- orthorhombic SnMnZnO4 (#74): r2SCAN+U net magnetic moment μ 0.00 μ_B/atom